Computed values

Q: What does r²SCAN give for diffusion of interstitial indium in ordered ferroelectric Hf$_{0.5}$Zr$_{0.5}$O$_{2}$ (space group Pc) (triply positive) (remark: r2SCAN's barrier changed by +0.40 eV from the smaller supercell to the larger, so it may not be converged in the cell's size)?
A: The migration energy barrier along the [1 0 0] direction is 2.20 eV, the upper bound on the migration barrier in the (0 1 0) plane is 2.41 eV and the upper-bound estimate of the three-dimensional migration energy barrier is 2.80 eV.